Calculated properties

monoclinic ordered Rb0.5K1.5AgAs (Pm, monoclinic) | r2SCAN+rVV10 shifted to the HSE06 gap | refractive index at 589 nm in a direction 38° from the a axis: 2.67 | refractive index at 52° from [001] at a wavelength of 589 nm: 3.33 | refractive index n along [010] at λ = 589 nm: 3.64
C26H39Cl2DyN2O4 (C2) | r2SCAN+rVV10 shifted to the HSE06 gap | refractive index at 589 nm in a direction 32° from the a axis: 1.62 | refractive index at 27° from [001] at a wavelength of 589 nm: 1.74 | refractive index n along [010] at λ = 589 nm: 1.77
monoclinic BePuO4(OH) (C2/c, monoclinic) | r2SCAN shifted to the HSE06 gap | refractive index at 57° from [001] at a wavelength of 589 nm: 2.05 | refractive index n along [010] at λ = 589 nm: 2.27 | refractive index at 589 nm in a direction 33° from the a axis: 2.44
orthorhombic Sr2Cu2CoAlO7 (Ima2, orthorhombic) | r2SCAN+U shifted to the HSE06 gap | index of refraction along a at a wavelength of 589 nm: 2.04 | refractive index n along [010] at λ = 589 nm: 2.33 | c-axis refractive index at 589 nm: 2.33
monoclinic Rb3HSe2O8 (C2/m, monoclinic) | r2SCAN shifted to the HSE06 gap | refractive index at 589 nm nearly normal to the ab plane: 1.59 | refractive index n along [010] at λ = 589 nm: 1.62 | refractive index at 589 nm in a direction 4° from the a axis: 1.65
orthorhombic Rb2NaGaAs2 (Ibam, orthorhombic) | r2SCAN+rVV10 shifted to the HSE06 gap | index of refraction along a at a wavelength of 589 nm: 3.17 | refractive index n along [010] at λ = 589 nm: 3.26 | c-axis refractive index at 589 nm: 3.39
monoclinic CuAuS4 (P21/m, monoclinic) | r2SCAN shifted to the HSE06 gap | refractive index at 589 nm in a direction 3° from the a axis: 3.72 | refractive index n along [010] at λ = 589 nm: 4.32 | refractive index at 589 nm nearly normal to the ab plane: 5.18
rhombohedral La3BiSn4O14 (R-3m, rhombohedral) | r2SCAN shifted to the HSE06 gap | real part of the refractive index at 589 nm with the electric field perpendicular to c: 2.10 | c-axis refractive index at 589 nm: 2.08